Computed values

compound & case & method & remark & electron affinity [eV] \\
\hline
BiSbSeTe$_{2}$ & two-dimensional structure, biaxially strained in plane by -1.5% & DFT-PBEsol & doubtful & 4.27 \\
SnS2 & sheet, on the lattice of PtS2 & DFT-PBEsol & - & 5.13 \\
Bi2S3 & sheet, +6% uniaxial strain along a shortest lattice vector & DFT-PBE & - & 5.67 \\
IrNbS$_{4}$ & two-dimensional structure & DFT-HSE06 & - & 4.65 \\
Y$_{2}$Sb$_{4}$Te$_{9}$ & two-dimensional structure, fixed Bi$_{2}$Sb$_{4}$Te$_{9}$ cell & RPBE & - & 3.89 \\
CdSn$_{3}$O$_{4}$ & two-dimensional structure & PW91 & doubtful & 2.74 \\
WMoS4 & sheet, +2% uniaxial strain in its plane, at right angles to a shortest lattice vector & MS2 & - & 4.45 \\
GeSb$_{2}$Se$_{2}$Te$_{2}$ & two-dimensional structure, uniaxially strained by +0.75% along a shortest lattice vector & DFT-PBEsol & doubtful & 5.06 \\